Simulation summary

| formula | space group | system | theory | remark | ¹⁷⁷Hf principal hyperfine coupling constant (smallest in magnitude) [MHz] | ¹⁷⁷Hf principal hyperfine coupling constant (middle by magnitude) [MHz] | ¹⁷⁷Hf principal hyperfine coupling constant (largest in magnitude) [MHz] |
|---|---|---|---|---|---|---|---|
| monoclinic HfO2 | P2_1/c, #14 | vacant O site paired with a N-on-O substitution (VO–NO), charge 0, spin 1/2, on the O site with 4 Hf at a mean 2.20 Å and the O site with 3 Hf at a mean 2.08 Å, about C1 symmetry, nucleus: Hf with 6 O at 2.03 to 2.23 Å, with the most spin | HSE06 | hardly checked against measurements for such a metal; the orbital term is left out, and may be large; the isotropic part lacks core polarization | 161 | 166 | 204 |